Computed values

1. Y4SeO3F4 in I4mm: GGA-PBEsol electron effective mass m* 0.45 mₑ
2. SnGe4Si in P3m1: MGGAC electron effective mass m* 0.12 mₑ